Simulation summary

Calculations on the copper-lanthanum pair (Cu_i–La_Hf) in monoclinic hafnium oxide (total magnetic moment 0 μB for q = 0 and 1 μB for q = -1, metastable configuration at q = 0) with HSE (remark: one charge is never the lowest (negative U); from an extrapolated curve; such barriers missed their lab check, and real ones can be far lower) yield a classical activation energy for electron capture at charge 0, from the CC diagram of 0.07 eV and a Marcus activation energy for electron capture by the defect in charge state 0 of 0.08 eV.

Calculations on Tc on Zr's site in monoclinic ZrO2 in P21/c (net spin 2 μB at charge -3 and 1 μB at charge -4, in a metastable form at charge -4) with HSE (remark: one charge is never the lowest (negative U); the spin is unsure; one charge would lose its carrier to a band; such barriers missed their lab check, and real ones can be far lower) yield a classical activation energy for electron capture at charge -3, from the CC diagram of 0.34 eV.

Calculations on a titanium-for-hafnium substitution (Ti_Hf) in HfZrO4 (HZO) in Pc, #7 (overall spin moment 1 μB when the defect charge is +1, 0 μB when it is 0) with r²SCAN (remark: the same atoms are lower as another defect; one charge would lose its carrier to a band; such barriers missed their lab check, and real ones can be far lower) yield a classical activation energy for electron capture at charge +1, from the CC diagram of 1.99 eV.

Calculations on N on O's site next to interstitial H in β-Ga2O3 in C2/m (on the O site with 3 Ga neighbours at a mean 1.87 Å, net spin 1 μB at charge +1 and 0 μB at charge 0, in a metastable form at charge +1) with HISS (remark: one charge is never the lowest (negative U); such barriers missed their lab check, and real ones can be far lower) yield a classical activation energy for electron capture at charge +1, from the CC diagram of 1.06 eV.

Calculations on a potassium-for-aluminum substitution (K_Al) in w-aluminum nitride (overall spin moment 1 μB when the defect charge is -1, 0 μB when it is -2) with HSE (remark: the carrier changes its orbital on the way; such barriers missed their lab check, and real ones can be far lower) yield a classical activation energy for electron capture at charge -1, from the CC diagram of 1.73 eV, a Marcus activation energy for electron capture by the defect in charge state -1 of 2.05 eV and a Marcus barrier height for hole trapping at the defect with charge -2 of 0.55 eV.

With r²SCAN, we obtain for Mg on Si's site in 3C-SiC in F-43m (net spin 2 μB at charge 0 and 1 μB at charge -1) (remark: from an extrapolated curve; such barriers missed their lab check, and real ones can be far lower) a classical hole capture barrier at charge -1 from the configuration coordinate diagram of 0.26 eV.

Calculations on a platinum-for-aluminum substitution (Pt_Al) in sapphire (alumina) (overall spin moment 1 μB when the defect charge is +2, 0 μB when it is +1) with DD-r2SCAN (remark: such barriers missed their lab check, and real ones can be far lower) yield a classical hole capture barrier at charge +1 from the configuration coordinate diagram of 0.01 eV and a Marcus barrier height for hole trapping at the defect with charge +1 of 0.02 eV.

Calculations on the hydrogen-aluminum pair (H_i–Al_Ga) in α-gallium nitride (overall spin moment 1 μB when the defect charge is 0, 0 μB when it is -1) with HSE (remark: one charge is never the lowest (negative U); the pair isn't bound at some charges; from an extrapolated curve; such barriers missed their lab check, and real ones can be far lower) yield a classical hole capture barrier at charge -1 from the configuration coordinate diagram of 0.43 eV.

With DD-r2SCAN, we obtain for interstitial Pt in diamond cubic Si in Fd-3m (net spin 1 μB at charge +1 and 0 μB at charge 0) (remark: from an extrapolated curve; such barriers missed their lab check, and real ones can be far lower) a classical hole capture barrier at charge 0 from the configuration coordinate diagram of 0.01 eV and a Marcus barrier height for hole trapping at the defect with charge 0 of 0.01 eV.

With HISS, we obtain for a chromium-for-titanium substitution (Cr_Ti) in rutile titanium dioxide in P4_2/mnm, #136 (overall spin moment 1 μB when the defect charge is +1, 2 μB when it is 0) (remark: depends on the cell's size; such barriers missed their lab check, and real ones can be far lower) a classical activation energy for electron capture at charge +1, from the CC diagram of 0.99 eV and a Marcus activation energy for electron capture by the defect in charge state +1 of 1.05 eV.

With HSE, we obtain for a rhenium-for-indium substitution (Re_In) in bixbyite indium oxide (In site surrounded by 6 O atoms averaging 2.19 Å away, m_tot(q = +3) = 1 μB, m_tot(q = +2) = 2 μB) (remark: the host also self-traps holes; from an extrapolated curve; such barriers missed their lab check, and real ones can be far lower) a classical hole capture barrier at charge +2 from the configuration coordinate diagram of 0.10 eV.